{"compound": "amorphous As2Se3", "system": "one H2O molecule, at one cell's lowest site, centred 3.11 Å from the nearest atom of the undisturbed glass, closest contact H to Se 2.57 Å, at rest", "method": "r²SCAN+rVV10", "remark": "a learned potential made the glass", "rigid-host harmonic ω_max of the guest [cm⁻¹]": 3680, "2nd highest harmonic normal-mode frequency of the gas species with the glass network fixed [cm⁻¹]": 3600, "rigid-host harmonic frequency ω of guest mode 3 (in descending order of frequency) [cm⁻¹]": 1600, "4th highest harmonic frequency of the guest (host atoms fixed) [cm⁻¹]": 410, "5th highest harmonic frequency of the guest (host atoms fixed) [cm⁻¹]": 390, "6th highest harmonic frequency of the guest (host atoms fixed) [cm⁻¹]": 270}
{"compound": "amorphous phase of MgSiO3", "system": "one Ar atom, site of lowest insertion energy in one supercell, nearest atom of the unperturbed glass 2.3 Å from its center, tightest contact Ar–O 2.86 Å, thermal motion neglected", "method": "r²SCAN+rVV10", "remark": "a learned potential made the glass; bonds of the glass change", "rigid-host harmonic ω_max of the guest [cm⁻¹]": 150, "2nd highest harmonic normal-mode frequency of the gas species with the glass network fixed [cm⁻¹]": 120, "rigid-host harmonic frequency ω of guest mode 3 (in descending order of frequency) [cm⁻¹]": 60}
{"compound": "amorphous phase of GeS2", "system": "one CO molecule, transition-state structure in one cell's limiting constriction, whose centre lies 2.46 Å from the nearest atom of the undistorted network, shortest contact 3.00 Å from guest O to host S", "method": "r²SCAN+rVV10", "remark": "a learned potential made the glass", "rigid-host harmonic ω_max of the guest [cm⁻¹]": 2180, "2nd highest harmonic normal-mode frequency of the gas species with the glass network fixed [cm⁻¹]": 190, "rigid-host harmonic frequency ω of guest mode 3 (in descending order of frequency) [cm⁻¹]": 110, "4th highest harmonic frequency of the guest (host atoms fixed) [cm⁻¹]": 110, "5th highest harmonic frequency of the guest (host atoms fixed) [cm⁻¹]": 100}
{"compound": "amorphous phase of TiSi2O6", "system": "one NO molecule, site of lowest insertion energy in one supercell, nearest atom of the unperturbed glass 2.58 Å from its center, tightest contact N–Ti 2.45 Å, thermal motion neglected", "method": "r²SCAN+rVV10", "remark": "a learned potential made the glass; the search can miss sites where the gas takes an electron or reacts", "rigid-host harmonic ω_max of the guest [cm⁻¹]": 1990, "2nd highest harmonic normal-mode frequency of the gas species with the glass network fixed [cm⁻¹]": 230, "rigid-host harmonic frequency ω of guest mode 3 (in descending order of frequency) [cm⁻¹]": 220, "4th highest harmonic frequency of the guest (host atoms fixed) [cm⁻¹]": 180, "5th highest harmonic frequency of the guest (host atoms fixed) [cm⁻¹]": 140, "6th highest harmonic frequency of the guest (host atoms fixed) [cm⁻¹]": 110}
{"compound": "amorphous GeO2", "system": "one triplet O2 molecule, at one cell's lowest site, centred 3.15 Å from the nearest atom of the undisturbed glass, closest contact O to O 3.05 Å, at rest", "method": "r²SCAN+rVV10", "remark": "a learned potential made the glass; the search can miss sites where the gas takes an electron or reacts", "rigid-host harmonic ω_max of the guest [cm⁻¹]": 1630, "2nd highest harmonic normal-mode frequency of the gas species with the glass network fixed [cm⁻¹]": 90, "rigid-host harmonic frequency ω of guest mode 3 (in descending order of frequency) [cm⁻¹]": 70, "4th highest harmonic frequency of the guest (host atoms fixed) [cm⁻¹]": 60, "5th highest harmonic frequency of the guest (host atoms fixed) [cm⁻¹]": 60, "6th highest harmonic frequency of the guest (host atoms fixed) [cm⁻¹]": 50}
{"compound": "SiOₓ glass (x = 1.5, simulated as Si44O66)", "system": "one N2 molecule, at one cell's bottleneck, in a ring of 6 Si and 6 O atoms, centred 2.18 Å from the nearest atom of the undisturbed glass, closest contact N to O 2.58 Å, at the transition state", "method": "r²SCAN+rVV10", "remark": "the glass is a bond-switching model", "rigid-host harmonic ω_max of the guest [cm⁻¹]": 2490, "2nd highest harmonic normal-mode frequency of the gas species with the glass network fixed [cm⁻¹]": 280, "rigid-host harmonic frequency ω of guest mode 3 (in descending order of frequency) [cm⁻¹]": 260, "4th highest harmonic frequency of the guest (host atoms fixed) [cm⁻¹]": 230, "5th highest harmonic frequency of the guest (host atoms fixed) [cm⁻¹]": 210}
{"compound": "amorphous phase of GeSe2", "system": "one CH4 molecule, site of lowest insertion energy in one supercell, nearest atom of the unperturbed glass 3.43 Å from its center, tightest contact H–Se 2.87 Å, thermal motion neglected", "method": "r²SCAN+rVV10", "remark": "a learned potential made the glass", "13th highest harmonic frequency of the guest (host atoms fixed) [cm⁻¹]": 110, "14th highest harmonic frequency of the guest (host atoms fixed) [cm⁻¹]": 90}
{"compound": "amorphous phase of Ga2O3", "system": "one Kr atom, at one cell's bottleneck, in a ring of 6 Ga and 6 O atoms, centred 1.96 Å from the nearest atom of the undisturbed glass, closest contact Kr to O 2.52 Å, at the transition state", "method": "r²SCAN+rVV10", "remark": "a learned potential made the glass; bonds of the glass change; the barrier is only a lower bound for its path; a lower path may be missing", "rigid-host harmonic ω_max of the guest [cm⁻¹]": 220, "2nd highest harmonic normal-mode frequency of the gas species with the glass network fixed [cm⁻¹]": 140}
{"compound": "amorphous phase of GeSe", "system": "one H2O molecule, at one cell's bottleneck, in a ring of 8 Ge and 6 Se atoms, centred 2.29 Å from the nearest atom of the undisturbed glass, closest contact O to Ge 2.09 Å, at the transition state", "method": "r²SCAN+rVV10", "remark": "a learned potential made the glass; a lower path may be missing", "rigid-host harmonic ω_max of the guest [cm⁻¹]": 3320, "2nd highest harmonic normal-mode frequency of the gas species with the glass network fixed [cm⁻¹]": 2950, "rigid-host harmonic frequency ω of guest mode 3 (in descending order of frequency) [cm⁻¹]": 1520, "4th highest harmonic frequency of the guest (host atoms fixed) [cm⁻¹]": 790, "5th highest harmonic frequency of the guest (host atoms fixed) [cm⁻¹]": 680, "6th highest harmonic frequency of the guest (host atoms fixed) [cm⁻¹]": 450}
{"compound": "amorphous phase of SnO2", "system": "one H2O molecule, site of lowest insertion energy in one supercell, nearest atom of the unperturbed glass 1.72 Å from its center, tightest contact H–O 1.38 Å, thermal motion neglected", "method": "r²SCAN+rVV10", "remark": "a learned potential made the glass; bonds of the glass change; for the intact gas, which may also react with the glass", "rigid-host harmonic ω_max of the guest [cm⁻¹]": 3380, "2nd highest harmonic normal-mode frequency of the gas species with the glass network fixed [cm⁻¹]": 1840, "rigid-host harmonic frequency ω of guest mode 3 (in descending order of frequency) [cm⁻¹]": 1590, "4th highest harmonic frequency of the guest (host atoms fixed) [cm⁻¹]": 1170, "5th highest harmonic frequency of the guest (host atoms fixed) [cm⁻¹]": 930, "6th highest harmonic frequency of the guest (host atoms fixed) [cm⁻¹]": 820}
{"compound": "borosilicate glass with four B to 15 Si (modelled as Si30B8O72)", "system": "one N2 molecule, at one cell's lowest site, centred 3.21 Å from the nearest atom of the undisturbed glass, closest contact N to B 3.11 Å, at rest", "method": "r²SCAN+rVV10", "remark": "the glass is a bond-switching model", "rigid-host harmonic ω_max of the guest [cm⁻¹]": 2500, "2nd highest harmonic normal-mode frequency of the gas species with the glass network fixed [cm⁻¹]": 90, "rigid-host harmonic frequency ω of guest mode 3 (in descending order of frequency) [cm⁻¹]": 80, "4th highest harmonic frequency of the guest (host atoms fixed) [cm⁻¹]": 70, "5th highest harmonic frequency of the guest (host atoms fixed) [cm⁻¹]": 50}
{"compound": "amorphous phase of MgAl2O4", "system": "one He atom, at one cell's bottleneck, in a ring of 2 Al, 2 Mg and 4 O atoms, centred 1.87 Å from the nearest atom of the undisturbed glass, closest contact He to Al 2.05 Å, at the transition state", "method": "r²SCAN+rVV10", "remark": "a learned potential made the glass", "rigid-host harmonic ω_max of the guest [cm⁻¹]": 760, "2nd highest harmonic normal-mode frequency of the gas species with the glass network fixed [cm⁻¹]": 580}